First-principles data

amorphous In-Ga-O with In:Ga = 1:2, Ga atom (bonded to 4 O; to 5 O without the defect; 1.97 Å from the defect) at an O vacancy with two H 3.5 and 4.1 Å away (charge 0; as two H on metals; the missing O was bonded to 1 In and 2 Ga; the metals nearest to the vacant site are Ga at 2.0 Å, In at 2.0 Å, Ga at 2.3 Å, In at 3.0 Å and In at 3.5 Å)
functional: HSE06 on r²SCAN geometries
remark: such values missed their lab check; a learned potential made the glass
NQCC C_Q for Ga-71: 32.1 MHz

hafnon (hafnium(IV) silicate), Va_O–P_Si pair, in the q = +1 charge state
functional: r2SCAN
remark: such values missed their lab check
O 1s E_B(defective) − E_B(pristine) in the initial-state picture for an atom 3.4 Å from the defect centre: 0.27 eV
initial-state chemical shift of the O 1s binding energy with respect to the defect-free host, averaged over 2 atoms located 3.6 Å from the center of the defect: 0.32 eV
O 1s E_B(defective) − E_B(pristine) in the initial-state picture for an atom 4.0 Å from the defect centre: 0.48 eV
Si 2p E_B(defective) − E_B(pristine) in the initial-state picture for an atom 4.6 Å from the defect centre: 0.46 eV
O 1s E_B(defective) − E_B(pristine) in the initial-state picture for an atom 4.7 Å from the defect centre: 0.55 eV

H3PO4-mediated aqueous cleavage of the Si-O bond of SiF-O at one corner of the Si6O9 triangular-prism cluster, on its lateral edge, with H at the remaining corners (SiO2 model), 3 extra explicit H2O, [etchant] = 1 M, associative pathway
functional: ωB97M-V/C-PCM//B3LYP-D4
remark: this method missed its lab check
ΔG_RC relative to isolated reactants (T = 25 °C): 28.2 kJ mol⁻¹
free energy of the Si–O bond-forming transition state TS1 relative to the isolated reactants at 25 °C: 47.0 kJ mol⁻¹
ΔG of the first intermediate (adduct) vs. separated reactants at 25 °C: 37.7 kJ mol⁻¹
ΔG_TS2 (Si-O bond forming + H transfer, T = 25 °C, relative to the free reactants): 48.4 kJ mol⁻¹
relative Gibbs energy of the adduct INT2 (25 °C, separated reactants as zero): 45.4 kJ mol⁻¹
relative Gibbs energy of intermediate 3 (adduct, 25 °C, separated reactants = 0): 70.2 kJ mol⁻¹

monoclinic hafnium dioxide (P2_1/c, no. 14), Sc_Hf–Al_Hf pair, charge -1, spin 1/2, about C1 symmetry, nucleus: Hf with 7 O at 2.03 to 2.28 Å, 3.68 Å from the atom with the most spin
functional: HSE06
remark: this charge is never the stable one
spin-up minus spin-down electron count in the atom's Voronoi cell: 0.001 electrons

hydroxylated α-Al2O3(0001) with a bridging OH density of 15.3 nm⁻², band of the O-H stretch of hydrogen-bonded OH bonded to two Al (3 modes per cell) at the reacting site after the step O-H* + SiCl4 → O-SiCl3* + HCl, 1.4 nm² surface cell
functional: r²SCAN+rVV10
remark: such values missed their lab check in r2SCAN+rVV10; the product may have lower forms
harmonic wavenumber of the lowest mode in the band: 3771 cm^-1
ω_harm (highest mode of the band): 3826 cm^-1
harmonic vibrational wavenumber for light polarised along the surface normal: 3796 cm^-1
harmonic wavenumber ν̃ probed by an in-plane electric field: 3789 cm^-1

IrSi (iridium monosilicide) (Pnma, no. 62), Pt_Si
functional: optB86b-vdW on r²SCAN geometries
remark: not checked against measurements
heat of solution of platinum (references: bulk Pt and bulk Si): 2.83 eV

Al(CH2CHCH2)(C2H5) adsorbed on Al-terminated Ni2Al3(10-11)
functional: rev-vdW-DF2
shortest Al-Al bond length at the adsorbate/surface interface: 2.58 Å
smallest bond length between C of the adsorbate and Al of the surface: 2.05 Å
longest Al-C bond length in the adsorbate: 2.38 Å
longest intra-adsorbate C-C bond length: 1.55 Å

α-cristobalite SiO2(101) with 4.9 single silanols per nm², band of the symmetric C-H stretch of CH3 bonded to Ga (2 modes per cell) at the reacting site after the step O-SiMe3* + GaMe3 → O-GaMe2* + SiMe4 (earlier: SiMe3(NMe2) binds at O-H and loses NMe2 as HNMe2), 1.6 nm² cell
functional: r²SCAN+rVV10
remark: the product may have lower forms
avg. bond length (stretching bonds): 1.093 Å
Cartesian force constant of the bonded pair projected onto the bond axis: 30.5 eV/Å²

amorphous multicomponent oxide with In, Ga and Zn cations in a mole ratio of 2:1:3, O vacancy holding one H (charge 0; as H on metal; the missing O was bonded to 1 In and 2 Zn; nearest metals Zn at 1.9 Å, In at 2.2 Å, Zn at 2.2 Å, In at 2.8 Å and Zn at 3.1 Å)
functional: HSE06
remark: not checked against measurements; a learned potential made the glass; it may ionize in a larger cell
energy relative to the average of the two neighboring charge states (positive if this form is never stable): 1.17 eV

amorphous multicomponent oxide with In, Ga and Zn cations in a mole ratio of 1:4:1, O atom (bonded to 1 In and 2 Ga; 3.15 Å from the defect) at interstitial H (charge +1; as a hydroxyl; nearest metals Zn at 2.4 Å, Ga at 2.6 Å, In at 2.7 Å, Ga at 2.9 Å and Ga at 3.3 Å)
functional: LAK on r²SCAN geometries
remark: such values missed their lab check; a learned potential made the glass
C_Q (e²qQ/h) of ¹⁷O: 4.80 MHz

the reaction BH3* → BH2* + H* on Rh(211) precovered with 1.7 hfac per nm², 1.78 nm² cell, hfac: hexafluoroacetylacetonate
functional: optB88-vdW//rev-vdW-DF2
remark: the same calculation in rev-vdW-DF2 missed its lab check on clean surfaces' barriers; the layer has a lower arrangement that the search missed; the search may have missed a lower arrangement of the layer
reaction barrier measured from the adsorbed reactant: 0.23 eV
E_a,rev (from separately adsorbed products): 0.50 eV

SiBCN glass (H atomic fraction 8%, model stoichiometry Si28B24N54C8H10), reaction B-N + CH3OH → B-OCH3 + H-N of one molecule with one B-N bond, at one 1.44 Å bond picked as typical, with the attacked B bonded to 2 N and 1 C, and the leaving N to 2 B and 1 Si at angles of 117° and 121° to the bond, with the molecule beside it, before it reacts
functional: r²SCAN+rVV10
remark: the glass is a bond-switching model; other bonds change too
attacked-B Bader charge: 2.20 e
net Bader charge on the departing N: -2.28 e
Bader charge of the oxygen from the molecule: -1.20 e
transferred-H Bader charge: 0.61 e

polar Pca2₁ HfO2 containing La on 6.25% of cation sites together with compensating O-site vacancies on 1.56% of O sites, film orientation (111), biaxial strain -2%, one Hf30La2O63 SQS, switching path: uniform, via Pbcm, oxygen through the cation planes
functional: PBEsol
remark: the same calculation in r2SCAN+rVV10 missed its lab check; real films switch at far lower fields
intrinsic coercive field for forward switching, from the steepest slope of the energy path: 16.2 MV/cm
ideal coercive field from the steepest point of the switching energy profile, backward: 16.5 MV/cm

wurtzite gallium mononitride (P6_3mc, no. 186), F_i–Mn_Ga pair, charge -1, spin 2, about Cs symmetry, nucleus: Ga with 4 N at 1.89 to 1.96 Å, 3.23 Å from the atom with the most spin, mean of 2 alike
functional: PBEsol on HSE06 geometries
⁶⁹Ga nuclear quadrupole coupling eQV_zz/h: -10.7 MHz
spin-up minus spin-down electron count in the atom's Voronoi cell: 0.009 electrons

bare RuAl(110), ordered monolayer of the carboxylic acid C12H22O2 (R-COOH → RCOO* + ½ H2, R = undec-10-enyl)
functional: optB88-vdW on rev-vdW-DF2 geometries
remark: not checked against measurements; r2SCAN+rVV10's magnetism here may be an artefact; a small difference, which magnifies errors
grafting energy per additional molecule between grafting densities of 3.19 and 3.99 nm⁻² (negative = favourable): -3.3 eV
grafting energy per additional molecule between grafting densities of 3.99 and 5.32 nm⁻² (negative = favourable): -2.9 eV

Al(CH3CH(CH2)CH3)(hfac) adsorbed on Al/Cu-terminated η2-CuAl(001) (axes b < c < a), hfac: hexafluoroacetylacetonate
functional: rev-vdW-DF2
longest Al-O bond length in the adsorbate: 1.91 Å
longest O-C bond length in the adsorbate: 1.46 Å
longest C-F bond length in the adsorbate: 1.38 Å